First-principles data

* Sc2Se3 (P-3m1), sheet, 2 layers: SCAN+rVV10 ionization potential 6.7 eV
* CrNaK2H6 (No. 225), (110) slab, d_slab = 5.7 Å: r2SCAN electron affinity 1.6 eV
* RhVSb (No. 216), (110) slab, d_slab = 4.2 Å: PBEsol largest atomic spin magnetic moment 1.075 Bohr magnetons
* Cu4BiP10 (R3m), neutral O interstitial, 30-atom cell, from the pure elements: SevenNet-l3i5 (machine-learned potential) E_form -1.4 eV
* InAgBa4 (No. 123): PET-OMat-S (machine-learned potential) volume per atom 46 Å^3/atom
* CdK2SbH (No. 11): AM05 (remark: doubtful) reciprocal of the direction-averaged inverse hole effective mass 0.406 m_e
* 2H-CuYO2 (No. 194), P substitutional on Cu, 1/8 substitution: SOGGA total magnetic moment per cell 2.001 Bohr magnetons, largest atomic spin magnetic moment 0.562 Bohr magnetons
* Pt3Pd7 (C2/m), (100) surface, 20.6 Å film: MS-PBEl work function 4.9 eV